We ran DFT (PBEsol) on MgZnHf2N4 (C2) (remark: doubtful: it relaxed to a cell whose proportions differ from the given one's by over 8%) and found that its volume is 13.6 Å³/atom.

We ran HSE06 hybrid DFT on YSc2Pd4In (R-3m) and found that its density of states within about 0.4 eV of the Fermi level is 0.465 states/eV per atom.

We ran r2SCAN meta-GGA on neutral V_I (site 2 of 2) in a sheet of zirconium(II) iodide (ZrI2) (supercell size: 36 atoms, chemical potential limit: I-rich) (remark: doubtful: it includes the strain energy of another functional's geometry) and found that its formation energy is 3.02 eV.

When Si_Sb in Ga5AlP4Sb2 (Pmm2) (substitution level 1/8) is calculated with MACE-MPA-0 (machine-learned potential), the substitution energy is 0.35 eV.